First-principles data

[r2SCAN] MgFe₂Pd₉ (space group I4/mmm, #139): calculated energy band gap = 0.00 eV
[PBEsol] Nb₃V₅Pd (space group Imm2, #44): calculated energy band gap = 0.00 eV
[PBEsol] NaIBr (space group Cm): calculated energy band gap = 1.19 eV
[LDA] ordered Ta₀.₅Nb₀.₅I₃Br (space group C2, #5), -0.75% axial strain in the [010] direction (remark: doubtful: the gap is so narrow that the bands may be crossed or inverted): calculated energy band gap = 0.13 eV